{"compound": "CdMn2Cl6", "space_group": "C2/m", "method": "r²SCAN+U+rVV10", "nearest neighbours (Mn–Cl) [Å]": 2.54, "nearest neighbours (Cd–Cl) [Å]": 2.62}
{"compound": "Na2Ag3Cd", "space_group": "R-3m", "method": "r2SCAN meta-GGA", "absorption of a small sphere in water (400 to 700 nm) [μm²/μm³]": 28, "absorption of a small sphere in water (700 to 1350 nm) [μm²/μm³]": 2.1}
{"compound": "C9H7CrO3", "space_group": "P-1", "method": "r²SCAN+rVV10", "energy above hull [meV/atom]": 343, "cohesive energy [eV/atom]": 5.18, "density [g/cm³]": 1.74}
{"compound": "Sc8CoNi2", "space_group": "C2/m", "method": "r2SCAN meta-GGA", "states at the Fermi level [per eV per atom]": 0.81}
{"compound": "Rb2AsF5", "space_group": "Cmcm", "method": "HSE06 hybrid DFT", "calculated least direct gap [eV]": 6.74, "calculated band gap with spin-orbit coupling [eV]": 6.62}
{"compound": "Sc4HfCo5", "space_group": "P4/mmm", "method": "r2SCAN meta-GGA", "interband ε2 (0.5 eV)": 23, "interband ε2 (0.75 eV)": 19, "interband ε2 (1 eV)": 16, "interband ε2 (1.25 eV)": 13, "interband ε2 (1.5 eV)": 13, "interband ε2 (2 eV)": 14}
{"compound": "RbTl2HgBr5", "space_group": "I4/mcm", "method": "r²SCAN+rVV10", "calculated band gap [eV]": 2.08}
{"compound": "MnGeTeO6", "space_group": "P-31c", "method": "r²SCAN+U", "formation energy [eV per atom]": -1.67}
{"compound": "BiMgCo3O8", "space_group": "R-3m", "method": "r²SCAN+U", "energy above hull [meV/atom]": 86, "density [g/cm³]": 6.13, "formation energy with spin-orbit coupling [eV/atom]": -1.347}
{"compound": "LaZnAl", "space_group": "Pnma", "method": "r2SCAN meta-GGA", "formation energy [eV per atom]": -0.48}
{"compound": "BiIn2TaO8", "space_group": "Cmmm", "method": "r²SCAN shifted to the HSE06 gap", "calculated onset above band gap [eV]": 0.58, "onset of direct absorption at 10 per μm [eV]": 3.08, "direct absorption at 589 nm [per μm]": 0.068, "efficiency of an ideal solar cell 0.5 μm thick by direct absorption [%]": 12.5}
{"compound": "Pb3Bi2S6", "space_group": "C2/m", "method": "r²SCAN+rVV10", "electrons per atom (filled shells, Pb 6s)": 1.9, "band centre from the valence band top (filled shells, Pb 6s) [eV]": -7.07, "electrons per atom (filled shells, Pb 6p)": 1.5, "electrons per atom (filled shells, Bi 6s)": 2.0, "band centre from the valence band top (filled shells, Bi 6s) [eV]": -10.27, "electrons per atom (filled shells, Bi 6p)": 2.2}
{"compound": "Ca3Mg2Ag", "space_group": "Cmmm", "method": "r2SCAN meta-GGA", "electrons per atom (filled shells, Ag 4d)": 9.9, "band centre from the Fermi level (filled shells, Ag 4d) [eV]": -4.77}
{"compound": "Mn3Ni7Ge2", "space_group": "I4/mmm", "method": "r2SCAN meta-GGA", "width of hyperbolic range [eV]": 0.00, "mean interband ε2 from 800 to 2500 nm": 41}
{"compound": "C9H6FNO2", "space_group": "P2_1/c", "method": "r²SCAN+rVV10", "mean Bader charge (C) [e]": 0.33, "mean Bader charge (H) [e]": 0.26, "mean Bader charge (O) [e]": -1.25, "mean Bader charge (N) [e]": -1.36, "mean Bader charge (F) [e]": -0.70}
{"compound": "Fr2Bi2O5", "space_group": "P1", "method": "r2SCAN meta-GGA", "formation energy [eV per atom]": -1.28}